{"formula": "GaSCl", "sg": "P2₁/m", "xc": "HSE06+D3", "mean bond length between the Ga site and its 4 nearest neighbours [angstrom]": 2.276}
{"formula": "Ga3SbS3", "sg": "Cm", "xc": "r²SCAN", "mean bond length between the Ga site and its 4 nearest neighbours [angstrom]": 2.415}
{"formula": "SrCa2Ga2As4", "sg": "C2/m", "xc": "r²SCAN", "mean bond length between the Ga site and its 4 nearest neighbours [angstrom]": 2.534}
{"formula": "Li₂GaAlSe₂S₂", "sg": "C2", "xc": "HSE06", "mean bond length between the Ga site and its 4 nearest neighbours [angstrom]": 2.365}
{"formula": "Ga₄PAs₃", "sg": "Pm", "xc": "r²SCAN", "mean bond length between the Ga site and its 4 nearest neighbours [angstrom]": 2.430}